Tl3PBr6 in Fm-3m, external pressure of 1 GPa | DFT-HSE06 | theoretical Eg: 0.80 eV
CdSnS2 in P4mm, using the SnZnS2 cell parameters | rev-vdW-DF2 | average electron speed at the Fermi level: 3.516 10⁵ m/s
BiMg2 in I4/mmm | DFT-PBE | crystallographic density Dx: 5.495 g/cm^3 | avg. NN distance rNN: 3.252 Å | a: 3.403 Å | unit-cell parameter c: 13.44 Å | min. NN distance for Bi: 3.324 Å
C15 Fe2Sc | PET-OMat-S (machine-learned potential) | bulk elastic modulus: 89 GPa
CoCuGeSi in Pm, +0.8% uniaxial strain along [010] | DFT-PBEsol | maximum distance from Ge to its first-shell neighbors: 2.767 Å | mean transverse strain ε_trans: -0.302 %
NaNbWO6 in R3 | DFT-PBE | theoretical Eg: 2.28 eV
ZnSnSeTe in Pm | DFT (LDA) | volume: 27.3 Å³/atom
A15 V3Pb in Pm-3n, +1.6% uniaxial strain along [111], other dimensions held | DFT (LDA) | density of states within about 0.2 eV of the Fermi energy: 1.339 states/eV per atom | E_strain: 2.464 meV per atom | σ_uniaxial (tensile > 0): 3.093 GPa
ordered Mg0.5Cd0.5S0.5Se0.5 in R3m | DFT (LDA) | C33: 125.7 GPa | C44: 46.41 GPa
AlGa2As3 in P6_3mc | DFT-PBEsol | volume: 22.7 Å³/atom
Pt2Fe3Re3 in Amm2 | DFT-PBEsol | volume: 13.2 Å³/atom
ordered Cd0.5Hg0.5Se in R3m, (0001)-plane biaxial strain: -2% | Stillinger-Weber (force field) | E_strain: 7.194 meV per atom | average of the two in-plane principal stresses (tension taken as positive): -2.108 GPa